Calculated properties

HSE06 on r2SCAN geometries predicts that a Zn atom (bonded to 4 O; 2.28 Å from the defect) at interstitial H (charge -1; as a hydroxyl; nearest metals Zn at 2.3 Å, Ga at 2.3 Å, In at 2.6 Å, Ga at 2.7 Å and Ga at 3.2 Å) in InGaZnO4 in the amorphous state (remark: such values missed their lab check; a learned potential made the glass; it may ionize in a larger cell; metals trap two of the electrons, and in HSE06 such forms are almost never as stable as charge +1; includes a lasting rearrangement of the glass) has a quadrupole coupling C_Q of ⁶⁷Zn of -28.6 MHz.